DFT results

Crystal & Case & Method & Remark & Result \\
\hline
amorphous indium gallium oxide with an atomic In:Ga ratio of 1:2 & O atom (bonded to 1 In and 2 Ga at 1.86 to 2.15 Å), quenched structure 5, no defects & r2SCAN & such values missed their lab check; a learned potential made the glass; the sign means little, as η is near 1 & ¹⁷O NMR quadrupolar coupling parameter C_Q 4.88 MHz; quadrupolar asymmetry 0.90 \\
amorphous In-Ga-Zn oxide (In:Ga:Zn = 2:3:1) & O atom (bonded to 1 In and 2 Ga; 2.60 Å from the defect) at interstitial H (charge -1; as H on metal; nearest metals In at 1.7 Å, In at 3.0 Å, Ga at 3.1 Å, Ga at 3.3 Å and Ga at 3.6 Å) & HSE06 on r2SCAN geometries & such values missed their lab check; a learned potential made the glass; usually not the lowest form at this charge & ¹⁷O NMR quadrupolar coupling parameter C_Q 5.45 MHz \\
amorphous Ga-Zn oxide (Ga:Zn = 5:1) & O atom (bonded to 1 Ga and 2 Zn; 3.42 Å from the defect) at interstitial H (charge -1; as a hydroxyl; nearest metals Ga at 2.5 Å, Ga at 2.8 Å, Ga at 2.8 Å, Ga at 2.8 Å and Zn at 3.2 Å) & r2SCAN & such values missed their lab check; a learned potential made the glass; metals trap two of the electrons & ¹⁷O NMR quadrupolar coupling parameter C_Q 5.39 MHz; quadrupolar asymmetry 0.67 \\
amorphous gallium zinc oxide with an atomic Ga:Zn ratio of 1:2 & O atom (bonded to 1 Ga and 3 Zn at 1.92 to 2.01 Å), quenched structure 7, no defects & HSE06 on r2SCAN geometries & such values missed their lab check; a learned potential made the glass & ¹⁷O NMR quadrupolar coupling parameter C_Q 1.97 MHz \\
non-crystalline In–Ga–Zn oxide with [In]:[Ga]:[Zn] = 2:1:3 & O atom (bonded to 2 In, 1 Ga and 1 Zn; 2.73 Å from the defect) at an O vacancy holding one H (charge +1; as H on metal; the missing O was bonded to 2 In and 2 Zn; nearest metals Zn at 2.0 Å, In at 2.1 Å, In at 2.4 Å, Zn at 2.5 Å and Zn at 3.5 Å) & r2SCAN & such values missed their lab check; a learned potential made the glass & ¹⁷O NMR quadrupolar coupling parameter C_Q -2.09 MHz; quadrupolar asymmetry 0.69 \\
amorphous gallium zinc oxide with an atomic Ga:Zn ratio of 1:1 & O atom (bonded to 2 Ga and 1 Zn at 1.83 to 1.98 Å), quenched structure 5, no defects & r2SCAN & such values missed their lab check; a learned potential made the glass & ¹⁷O NMR quadrupolar coupling parameter C_Q 5.32 MHz; quadrupolar asymmetry 0.42 \\
amorphous indium zinc oxide with an atomic In:Zn ratio of 1:2 & O atom (bonded to 2 In and 1 Zn at 1.93 to 2.22 Å), quenched structure 5, no defects & HSE06 on r2SCAN geometries & such values missed their lab check; a learned potential made the glass & ¹⁷O NMR quadrupolar coupling parameter C_Q 5.81 MHz \\
non-crystalline In–Ga–Zn oxide with [In]:[Ga]:[Zn] = 1:1:2 & O atom (bonded to 1 In, 1 Ga and 2 Zn at 1.95 to 2.09 Å), quenched structure 8, no defects & r2SCAN & such values missed their lab check; a learned potential made the glass & ¹⁷O NMR quadrupolar coupling parameter C_Q 2.33 MHz; quadrupolar asymmetry 0.84 \\
amorphous gallium zinc oxide with an atomic Ga:Zn ratio of 2:1 & O atom (neighbours Ga at 1.81 Å (which has 4 O), Ga at 1.84 Å (5 O), Zn at 2.06 Å (4 O); 3.53 Å from the defect) at an O vacancy (charge 0; the missing O was bonded to 2 Ga and 1 Zn; nearest metals Ga at 1.4 Å, Ga at 1.6 Å, Zn at 2.4 Å, Ga at 3.1 Å and Ga at 3.3 Å) & LAK on r2SCAN geometries & such values missed their lab check; a learned potential made the glass & ¹⁷O NMR quadrupolar coupling parameter C_Q -4.36 MHz; quadrupolar asymmetry 0.85 \\
amorphous In-Ga-Zn oxide (In:Ga:Zn = 5:1:3) & O atom (bonded to 2 In and 2 Zn at 1.97 to 2.20 Å), defect-free, quenched sample 6 & r2SCAN & such values missed their lab check; a learned potential made the glass & ¹⁷O NMR quadrupolar coupling parameter C_Q 2.18 MHz; quadrupolar asymmetry 0.81 \\
non-crystalline In–Ga–Zn oxide with [In]:[Ga]:[Zn] = 1:4:1 & O atom (neighbours Ga at 1.83 Å (which has 4 O), Zn at 1.95 Å (4 O), Ga at 1.96 Å (3 O); 2.96 Å from the defect) at an O vacancy with one H 2.0 Å away (charge -1; as H on metal; the missing O was bonded to 1 In and 2 Ga; the metals nearest to the vacant site are Ga at 1.5 Å, In at 1.6 Å, Ga at 2.3 Å, Ga at 3.3 Å and Zn at 3.6 Å) & r2SCAN & such values missed their lab check; a learned potential made the glass; metals trap two of the electrons, and in HSE06 such forms are almost never as stable as charge +1 & ¹⁷O NMR quadrupolar coupling parameter C_Q 6.23 MHz; quadrupolar asymmetry 0.50 \\
amorphous InGaZnO4 (cooled at 3 K/ps) & O atom (bonded to 1 In and 2 Ga; 2.91 Å from the defect) at an O vacancy holding one H (charge +1; as H on metal; the missing O was bonded to 1 In, 1 Ga and 1 Zn; nearest metals Ga at 1.9 Å, Zn at 1.9 Å, In at 2.2 Å, Ga at 3.5 Å and Ga at 3.5 Å) & r2SCAN & such values missed their lab check; a learned potential made the glass & ¹⁷O NMR quadrupolar coupling parameter C_Q 5.50 MHz; quadrupolar asymmetry 0.27 \\
Ga2O3 in the amorphous phase & O atom (bonded to 3 Ga; 3.08 Å from the defect) at an O vacancy (charge +2; the missing O was bonded to 3 Ga; nearest metals Ga at 1.7 Å, Ga at 2.0 Å, Ga at 2.8 Å, Ga at 3.3 Å and Ga at 3.3 Å) & LAK on r2SCAN geometries & such values missed their lab check; a learned potential made the glass; includes a lasting rearrangement of the glass & ¹⁷O NMR quadrupolar coupling parameter C_Q 5.96 MHz \\
non-crystalline In–Ga–Zn oxide with [In]:[Ga]:[Zn] = 3:2:1 & O atom (bonded to 1 In, 1 Ga and 2 Zn; to 1 Ga and 2 Zn without the defect; 3.76 Å from the defect) at an O vacancy holding one H (charge -1; as H on metal; the missing O was bonded to 1 In, 1 Ga and 2 Zn; nearest metals Ga at 1.8 Å, Zn at 1.8 Å, In at 2.4 Å, Zn at 2.4 Å and Ga at 2.6 Å) & LAK on r2SCAN geometries & such values missed their lab check; a learned potential made the glass; it may ionize in a larger cell; metals trap two of the electrons, and in HSE06 such forms are almost never as stable as charge +1 & ¹⁷O NMR quadrupolar coupling parameter C_Q 3.82 MHz \\
non-crystalline In–Ga–Zn oxide with [In]:[Ga]:[Zn] = 3:1:1 & O atom (bonded to 1 In, 1 Ga and 1 Zn; 2.58 Å from the defect) at interstitial H (charge -1; as H on metal; nearest metals In at 1.9 Å, In at 2.0 Å, Zn at 2.7 Å, Ga at 2.9 Å and In at 3.4 Å) & HSE06 on r2SCAN geometries & such values missed their lab check; a learned potential made the glass; usually not the lowest form at this charge & ¹⁷O NMR quadrupolar coupling parameter C_Q 5.76 MHz \\
non-crystalline In–Ga–Zn oxide with [In]:[Ga]:[Zn] = 2:1:1 & O atom (bonded to 1 In, 2 Ga and 1 Zn; 3.13 Å from the defect) at interstitial H (charge -1; as H on metal; nearest metals In at 1.8 Å, Ga at 1.9 Å, Ga at 2.7 Å, Ga at 3.2 Å and In at 3.2 Å) & LAK on r2SCAN geometries & such values missed their lab check; a learned potential made the glass; the structure isn't a minimum in HSE06; usually not the lowest form at this charge; includes a lasting rearrangement of the glass & ¹⁷O NMR quadrupolar coupling parameter C_Q -2.09 MHz \\